Simulation summary

When an O atom (of a hydroxyl; neighbours Zn at 2.02 Å (which has 5 O), Zn at 2.06 Å (5 O), In at 2.22 Å (6 O); H at 0.973 Å; 0.97 Å from the defect) at interstitial H (charge -1; as a hydroxyl; nearest metals Zn at 2.4 Å, Zn at 2.5 Å, Ga at 2.5 Å, Ga at 2.5 Å and In at 2.8 Å) in InGaZnO₄ in the amorphous state is calculated with r²SCAN (remark: not checked against measurements; a learned potential made the glass; metals trap two of the electrons, and in HSE06 such forms are almost never as stable as charge +1; without the cell's charged background, about 0.2 eV higher per unit of positive charge; with the core hole its sign may differ), the initial-state O 1s core-level shift (CLS) from the mean O binding energy in the defect-free film is 0.41 eV and the ΔE_B(O 1s, initial state) with respect to the same site in the defect-free cell is 0.54 eV.